## AuAg3In [R3m], +0.75% biaxial strain in the (0001) plane
r2SCAN results
remark: doubtful
density of states within about 0.2 eV of the Fermi level: 0.315 states/eV per atom
energy relative to the unstrained cell: 0.697 meV/atom

## orthorhombic Hg₂CuAuSi₂ [F222, orthorhombic]
PBEsol results
density of states within about 0.2 eV of the Fermi level: 0.362 states/eV per atom

## orthorhombic Pt₆CoMn [Pmm2, orthorhombic]
PBEsol results
density of states within about 0.2 eV of the Fermi level: 1.305 states/eV per atom
spin polarisation near the Fermi level: -9.58 %
largest spin moment on one atom: 3.557 μB

## rhombohedral Si₂CGe [R3m, rhombohedral], uniaxial strain ε = +1% along [0001]
r2SCAN+D3(BJ) results
density of states within about 0.2 eV of the Fermi level: 0.207 states/eV per atom

## CeLaSb2Te2 [P4mm]
PBEsol results
remark: doubtful
density of states within about 0.2 eV of the Fermi level: 1.036 states/eV per atom
spin polarisation near the Fermi level: 71.73 %

## hexagonal PdPtSi [P6̄2m, hexagonal], (0001) plane strained biaxially by -1.5%
PBEsol results
density of states within about 0.2 eV of the Fermi level: 0.196 states/eV per atom

## Pb2OTe [R-3m]
PBEsol results
remark: doubtful
density of states within about 0.2 eV of the Fermi level: 0.031 states/eV per atom

## tetragonal GeBiGaSe₄ [I4̄m2, tetragonal], cell parameters taken from GeBiSbSe₄
optB88-vdW results
density of states within about 0.2 eV of the Fermi level: 0.312 states/eV per atom

## orthorhombic Sn₂InAg₅ [Pmm2, orthorhombic], (010) plane strained biaxially by +1.6%
PBE results
density of states within about 0.2 eV of the Fermi level: 0.315 states/eV per atom
energy relative to the unstrained cell: 2.712 meV/atom
mean in-plane stress, positive in tension: 1.281 GPa

## CsCl-type ScMg
PBEsol results
density of states within about 0.2 eV of the Fermi level: 1.237 states/eV per atom
mean Fermi velocity: 3.069 10⁵ m/s

## cubic ZnLa [Pm3̄m, cubic]
r2SCAN results
density of states within about 0.2 eV of the Fermi level: 1.006 states/eV per atom
mean Fermi velocity: 4.058 10⁵ m/s

## TaNbC2 [P4/mmm]
r2SCAN results
density of states within about 0.2 eV of the Fermi level: 0.325 states/eV per atom
mean Fermi velocity: 8.837 10⁵ m/s

## tetragonal VTiC₂ [P4/mmm, tetragonal], cell parameters taken from TiNbC₂
r2SCAN results
density of states within about 0.2 eV of the Fermi level: 0.496 states/eV per atom
mean Fermi velocity: 3.942 10⁵ m/s

## hexagonal PbMgCo₄ [P6̄m2, hexagonal], at a pressure of 10 GPa
LDA results
density of states within about 0.2 eV of the Fermi level: 1.699 states/eV per atom
spin polarisation near the Fermi level: -61.45 %
largest spin moment on one atom: 1.245 μB

## monoclinic AlGaSb₂ [C2/m, monoclinic]
LDA+SOC results
density of states within about 0.2 eV of the Fermi level: 0.341 states/eV per atom
mean Fermi velocity: 9.445 10⁵ m/s

## Ni2AlAs [Pmc21], +1% biaxial strain in the (100) plane
r2SCAN+rVV10 results
density of states within about 0.2 eV of the Fermi level: 0.334 states/eV per atom